Computed values

compound	case	functional	remark	¹³⁹La A-tensor principal component (smallest in magnitude) [MHz]	middle eigenvalue of the ¹³⁹La hyperfine interaction tensor (ordered by absolute value) [MHz]	eigenvalue of the ¹³⁹La hyperfine interaction tensor with the largest absolute value [MHz]
hexagonal La₂O₃	(Hᵢ–N_O) defect complex, charge -1, spin 1/2, on the O site with 6 La at a mean 2.73 Å, about C3v symmetry, nucleus: La with 7 O at 2.33 to 2.75 Å, 5.87 Å from the atom with the most spin, mean of 3 alike	HSE06 hybrid DFT	hardly checked against measurements for such a metal; this charge is never the stable one; the orbital term is left out, and may be large; the isotropic part lacks core polarization	11.8	12.3	12.7